DFT results

elimination of a neutral H atom from gaseous CHF2Br⁻ (a loosely bound anionic complex) to form CF2Br⁻ by ωB97M-V//ωB97X-D3(BJ) (remark: not checked against measurements) => dissociation energy at 0 K 2.74 eV
loss of Cl⁻ from gaseous SiF3Cl⁻ to give SiF3 by ωB97M-V//ωB97X-D3(BJ) (remark: not checked against measurements) => dissociation energy at 0 K 1.61 eV
gas-phase dissociation RuCpH(CO)2⁺ → RuCpH(CO)⁺ + CO by ωB97M-V//ωB97X-D3(BJ) (remark: not checked against measurements; far from the other functionals) => dissociation energy at 0 K 1.82 eV
the gas-phase dissociation GaMe2(StBu)⁺ → GaMe2⁺ + StBu by ωB97M-V//ωB97X-D3(BJ) (remark: not checked against measurements) => dissociation energy at 0 K 1.40 eV